| Crystal | Symmetry | Theory | Elastic shear modulus [GPa] | Elastic modulus [GPa] |
|---|---|---|---|---|
| Sc4ZnAl3 | R-3m | r2SCAN meta-GGA | 48 | 121 |